Calculated properties

HSE12 gives the (001) surface plane of zirconium cobalt germanide Zr3CoGe2 [#62] (10.4 Å film) a calculated band gap of 0.0 eV.